Computed values

compound & space group & theory & magnetic moment [μB/atom] \\
\hline
Tl$_{2}$Au$_{7}$Rb$_{4}$ & R-3m & r2SCAN & 0.00 \\